Computed values

formula & case & theory & remark & result \\
\hline
free-standing (111) slab of polar orthorhombic (Pca21) HfO$_{2}$ with 5 cation layers & polar axis c, with 4 H2O taken up on each face and 1 × (H⁺ taken off on the positive face and H⁺ added on the negative face) per 45 Å² cell & LDA on r2SCAN+rVV10 geometries & not checked against measurements & surface energy per unit area (mean of both faces, relative to the crystal and free H2O at 0 K) -0.7 J/m^2; energy measured from the monoclinic (P21/c) bulk and a reservoir of free H$_{2}$O at 0 K -160.4 meV per cation; total energy of the corresponding bulk phase relative to the bulk m-phase (P21/c) 48.6 meV per cation; cumulative H$_{2}$O adsorption energy per cell on the initially bare film (negative if energetically favoured) -13.537 eV \\
M-phase (P21/c) ZrO$_{2}$ (-111) film with 5 layers of metal ions and vacuum on both sides & 2×1 cell, bare & r2SCAN on r2SCAN+rVV10 geometries & not checked against measurements & surface energy per unit area (mean of both faces) 1.1 J/m^2; energy difference E − E$_{m}$ (m: bulk monoclinic P21/c phase) 315.9 meV per cation; vacuum-level difference ΔE$_{vac}$ between the two sides (absolute value) 0.00 eV \\
free-standing (011) slab of polar orthorhombic (Pca21) Hf$_{0.5}$Zr$_{0.5}$O$_{2}$ with 8 cation layers & polar axis c, Hf and Zr in alternate planes, at +1.5% biaxial strain, with 1 × (OH⁻ added on the positive face and H⁺ added on the negative face) per 39 Å² cell & LDA on r2SCAN+rVV10 geometries & not checked against measurements & surface energy per unit area (mean of both faces, relative to the equally strained crystal and free H2O at 0 K) 1.3 J/m^2; energy relative to the bulk monoclinic (P21/c) phase without strain and free H2O at 0 K 466.9 meV per cation; energy of the equally strained parent crystal relative to the unstrained bulk monoclinic (P21/c) phase 80.7 meV per cation \\